compound & system & theory & remark & Bader charge of the attacked Ti [e] & Bader charge of the leaving O [e] & Bader charge of the molecule's N [e] & Bader charge of the transferred H [e] \\
\hline
SrTiO3 (amorphous) & reaction Ti-O + NH3 → Ti-NH2 + H-O of one molecule with one Ti-O bond, typical 1.83 Å Ti–O bond, attacked Ti bonded to 5 O, leaving O to 2 Ti and 2 Sr at angles 90°, 94°, 129° to the bond, in the product & r2SCAN+rVV10 & a learned potential made the glass; other bonds change too; the attacked bond doesn't fully break & 2.25 & -1.38 & -1.42 & 0.62 \\